First-principles data

V_As close to the interface of Al2O3 and As-terminated In0.5Ga0.5As(001), d = 9.7 Å from interface 1 on the In0.5Ga0.5As side, upper In0.5Ga0.5As (001) face with As termination contacting Al2O3, 2×Ga + 2×In coordination; hybrid DFT (HSE06) (remark: one site in one model; this method missed its lab check); isotropic Ga-69 hyperfine coupling of the atom with the most spin (charge state 0): 1851.1 MHz